First-principles data

According to r2SCAN, a Ga atom (bonded to 4 O; 3.88 Å from the defect) at an O vacancy (charge 0; the missing O was bonded to 2 Ga and 2 Zn; nearest metals Ga at 1.2 Å, Zn at 1.8 Å, Zn at 1.9 Å, Ga at 2.6 Å and Ga at 2.9 Å) in amorphous InGaZnO4 of low density (5.53 g/cm³) (remark: not checked against measurements; a learned potential made the glass; with the core hole its sign may differ) has an initial-state chemical shift of the Ga 1s binding energy from its mean in the defect-free film of 0.18 eV and an initial-state contribution to the Ga 1s binding energy shift, referenced to the same atom with no defect present of 0.17 eV. At the r2SCAN level, a Ga atom (bonded to 4 O; 3.74 Å from the defect) at an O vacancy (charge 0; the missing O was bonded to 3 Ga; nearest metals Ga at 1.5 Å, Ga at 1.6 Å, Ga at 2.2 Å, Ga at 3.4 Å and Ga at 3.5 Å) in Ga$_2$O$_3$ in the amorphous phase (remark: not checked against measurements; a learned potential made the glass; with the core hole its sign may differ) shows an initial-state chemical shift of the Ga 1s binding energy from its mean in the defect-free film of -0.14 eV and an initial-state contribution to the Ga 1s binding energy shift, referenced to the same atom with no defect present of -0.21 eV.